Computed values

When ramsdellite TiO2 (space group Pnma) (on the lattice of ZrO2) is calculated with HSE, the theoretical smallest valence-to-conduction band gap at the same k-point is 4.529 eV. In the lab, unstrained TiO2 (anatase, I41/amd) shows a smallest direct gap of 3.5 eV.
We ran HSE06+BSE on c-BN (-1.5% uniaxial strain along [111]) and found that its real part of the complex refractive index at 589 nm with excitonic effects is 2.239. Measurements on unstrained BN (zincblende, F-43m) find a refractive index of 2.117 (visible range).
We ran r2SCAN+rVV10 on orthorhombic La2Ru2Zn (space group Immm) and found that its theoretical band gap Eg is 0.0 eV.
When hexagonal ZrCuSn (space group P63mc) is calculated with rSCAN, the D(E) averaged from about 0.2 eV below to about 0.2 eV above EF is 0.353 states/eV per atom.